| Compound | Space group | System | Functional | Result |
|---|---|---|---|---|
| AlKTe2 | I4/mcm | - | AMSET without the carriers' screening of phonons (r²SCAN's bands fitted to HSE06's, with spin-orbit coupling) | electron mobility at 600 K (AMSET) 31 cm²/Vs; maximum n-type power factor at 600 K (AMSET) 4.7 μW/(cm K²); n-type Seebeck coefficient S (10¹⁹ cm⁻³, 600 K, AMSET) -265 μV/K; zT_max (n-type, 600 K, assumed κ_lat) 0.22; AMSET electron mobility along the second-best axis at 600 K 29 cm²/Vs; 1/τ_POP (electrons, pure crystal, 600 K) 156.8 per ps |
| CuYTe2 | P3m1 | temperature: 600, bands: hse06, carriers: electrons, doping: 19 | AMSET without the carriers' screening of phonons (r²SCAN's bands fitted to HSE06's, with spin-orbit coupling) | electron mobility at 600 K (AMSET) 25 cm²/Vs; AMSET electron mobility along the second-best axis at 600 K 35 cm²/Vs; fraction of electron scattering due to polar phonons in the pure crystal at 600 K 94 %; 1/τ_POP (electrons, pure crystal, 600 K) 114.7 per ps; electron mobility at n = 10¹⁹ cm⁻³ and 600 K (AMSET) 23 cm²/Vs; electron conductivity σn at 600 K (10¹⁹ electrons/cm³, AMSET) 36 S/cm |